crystal  symmetry  system  method  remark  result
Hf$_{2}$Pd$_{3}$Au$_{4}$  C2/m  -  r²SCAN-L  -  density of states within about 0.2 eV of the Fermi level 0.324 states/eV per atom
Sn$_{2}$Te$_{2}$Se  Cmc2$_{1}$  -  DFT (PBEsol)  -  density of states within about 0.2 eV of the Fermi level 0.516 states/eV per atom
LaIrSbO$_{6}$  P312  -  vdW-DF2  -  density of states within about 0.2 eV of the Fermi level 0.551 states/eV per atom; spin polarisation near the Fermi level -80.10 %; largest spin moment on one atom 0.590 μB
MnNiSn$_{4}$  P4/mmm  -  DFT (PBEsol)  not the ground state  density of states within about 0.2 eV of the Fermi level 0.572 states/eV per atom; spin polarisation near the Fermi level -26.96 %; largest spin moment on one atom 2.912 μB
Ni$_{4}$CuAl$_{3}$  P4/mmm  -  MS-B86bl  -  density of states within about 0.2 eV of the Fermi level 0.515 states/eV per atom
rutile VO2  P42/mnm  +1.5% shear strain between [001] and [100]  r²SCAN+D3(BJ)  -  density of states within about 0.2 eV of the Fermi level 0.452 states/eV per atom; spin polarisation near the Fermi level 100 %; largest spin moment on one atom 0.952 μB; energy relative to the unstrained cell 0.914 meV/atom; shear stress 2.010 GPa
vanadium digermanide  P6$_{2}$22  +3.6% (11$\bar{2}$0) biaxial strain, out-of-plane dimension fixed  GAM  -  density of states within about 0.2 eV of the Fermi level 0.746 states/eV per atom; energy relative to the unstrained cell 41.76 meV/atom; mean in-plane stress, positive in tension 12.65 GPa
Ba$_{2}$Pt$_{2}$Pd$_{2}$P$_{3}$  I$\bar{4}$m2  -  HSE06 hybrid DFT  -  density of states within about 0.2 eV of the Fermi level 0.294 states/eV per atom
PdAu2F5  C2/m  -  OFR2  doubtful  density of states within about 0.2 eV of the Fermi level 0.306 states/eV per atom
Ag$_{4}$Sn  R$\bar{3}$m  -  DFT (PBEsol)  -  density of states within about 0.2 eV of the Fermi level 0.302 states/eV per atom
TaS2  R-3m  -3% uniaxial strain along [11-20], other dimensions held  DFT-LDA  -  density of states within about 0.2 eV of the Fermi level 0.448 states/eV per atom; mean Fermi velocity 5.738 10⁵ m/s; energy relative to the unstrained cell 10.55 meV/atom; uniaxial stress, positive in tension -6.005 GPa
ordered GeS$_{0.25}$Se$_{0.25}$Te$_{0.5}$  P$\bar{4}$m2  -  r2SCAN meta-GGA  -  density of states within about 0.2 eV of the Fermi level 0.281 states/eV per atom